Calculated properties

[HSE06] Al2HF5 in C2, no. 5: computed VBM–CBM gap = 8.65 eV
[HISS+SOC] Ta3P5 in Cmcm, no. 63: computed VBM–CBM gap = 0.00 eV